1. monoclinic Sr₄RhSbO₈ in C2/m, +0.75% [010] uniaxial strain: PET-MAD-S 1.6 (machine-learned potential) V/N 14.4 Å³ per atom
2. hexagonal Al₂B₂N₂AsP in P6̄m2: PBE+D3(BJ) V/N 14.5 Å³ per atom